## wurtzite AlN (space group P63mc), Na on Al's site, charge 0, spin 1, about Cs symmetry, nucleus: N with 3 Al at 1.81 to 1.82 Å and 1 Na at 2.15 Å, 3.6 Å from the atom with the most spin
r2SCAN on HSE06 geometries results
e²Qq/h (¹⁴N): -0.18 MHz
N↑ − N↓ in the atom's Voronoi cell: 0.101 electrons

## alpha-GaN, pair made of Ga-site Fe and Ga-site Li, charge 0, spin 5/2, about C1 symmetry, nucleus: N with 1 Fe at 1.85 Å, 2 Ga at 1.95 to 1.96 Å and 1 Li at 2.15 Å, 1.85 Å from the atom with the most spin
r2SCAN on HSE06 geometries results
remark: the ground state is unsure; may be spin-contaminated
e²Qq/h (¹⁴N): 2.28 MHz
N↑ − N↓ in the atom's Voronoi cell: -0.054 electrons

## c-BN, B antisite on the N site, charge -1, spin 1/2, about C3v symmetry, nucleus: N with 4 B at 1.54 to 1.59 Å, 2.51 Å from the atom with the most spin, mean of 3 alike
r2SCAN on HSE06 geometries results
e²Qq/h (¹⁴N): -0.20 MHz
N↑ − N↓ in the atom's Voronoi cell: 0.038 electrons

## monoclinic HfO2, pair made of O-site N and Hf-site Zr, charge +2, spin 1/2, on the O site with 3 Hf at a mean 2.08 Å, about C1 symmetry, nucleus: N with 1 O at 1.38 Å, 1 Zr at 2.15 Å and 1 Hf at 2.24 Å, part of the defect and with the most spin
r2SCAN on HSE06 geometries results
e²Qq/h (¹⁴N): -6.92 MHz
N↑ − N↓ in the atom's Voronoi cell: 0.763 electrons

## wurtzite ZnO (space group P63mc), Ag on Zn's site next to N on O's site, charge 0, spin 1, about C1 symmetry, nucleus: N with 3 Zn at 1.97 to 2.08 Å and 1 Ag at 2.02 Å, part of the defect and with the most spin
r2SCAN on HSE06 geometries results
remark: the ground state is unsure
e²Qq/h (¹⁴N): -3.73 MHz
N↑ − N↓ in the atom's Voronoi cell: 0.894 electrons

## β-Si3N4 (space group P6_3/m), Si-site Hg, charge -1, spin 1/2, about Cs symmetry, nucleus: N with 2 Si at 1.65 to 1.66 Å and 1 Hg at 2.07 Å, 3.39 Å from the atom with the most spin, mean of 2 alike
r2SCAN on HSE06 geometries results
e²Qq/h (¹⁴N): -1.57 MHz
N↑ − N↓ in the atom's Voronoi cell: 0.066 electrons

## sinoite (Si2N2O), Si-site Mn, charge 0, spin 3/2, about C1 symmetry, nucleus: N with 2 Si at 1.73 Å and 1 Mn at 1.81 Å, 1.81 Å from the atom with the most spin
r2SCAN on HSE06 geometries results
e²Qq/h (¹⁴N): -1.76 MHz
N↑ − N↓ in the atom's Voronoi cell: 0.001 electrons

## MgO (space group Fm-3m), N on O's site next to Na on Mg's site, charge 0, spin 1, about C2v symmetry, nucleus: N with 5 Mg at 2.19 to 2.22 Å and 1 Na at 2.24 Å, part of the defect and with the most spin
r2SCAN on HSE06 geometries results
e²Qq/h (¹⁴N): -6.88 MHz
N↑ − N↓ in the atom's Voronoi cell: 1.501 electrons

## monoclinic ZrO2 (space group P21/c), C on O's site next to N on O's site, charge 0, spin 1/2, on the O site with 4 Zr at a mean 2.21 Å and the O site with 3 Zr at a mean 2.09 Å, about C1 symmetry, nucleus: N with 1 C at 1.41 Å and 3 Zr at 2.11 to 2.56 Å, part of the defect and with the most spin
r2SCAN on HSE06 geometries results
remark: this charge is never the stable one
e²Qq/h (¹⁴N): -2.64 MHz
N↑ − N↓ in the atom's Voronoi cell: 0.344 electrons

## diamond (C), pair made of a substitutional N dopant and a substitutional Si dopant, charge 0, spin 1/2, about Cs symmetry, nucleus: N with 2 C at 1.44 Å and 1 Si at 1.65 Å, part of the defect, 2.04 Å from the atom with the most spin
PBEsol on HSE06 geometries results
remark: the sign means little, as η is near 1
e²Qq/h (¹⁴N): -3.60 MHz